Computed values

At the r2SCAN+rVV10 level, a free-standing (0001) film of 10 cation layers cut from wurtzite (P63mc) GaN (2×2 cell, with 1 × (N³⁻ added on the positive face and N³⁻ taken off on the negative face) per 35 Å² cell) (remark: not checked against measurements) shows a cation layer 1–2 spacing change vs. bulk (layer 1 at the positive polar face) of 0.5 %, a cation layer 2–3 spacing change vs. bulk (layer 1 at the positive polar face) of 0.0 %, a cation layer 3–4 spacing change vs. bulk (layer 1 at the positive polar face) of -0.2 %, a cation layer 4–5 spacing change vs. bulk (layer 1 at the positive polar face) of -0.2 %, a cation layer 5–6 spacing change vs. bulk (layer 1 at the positive polar face) of -0.2 % and a cation layer 6–7 spacing change vs. bulk (layer 1 at the positive polar face) of -0.2 %.